Calculated properties

1. Zr₂PbGeS₆Se₂ (Cm, #8): rVV10 (remark: without LO-TO splitting) highest optical phonon frequency at Γ 493 cm⁻¹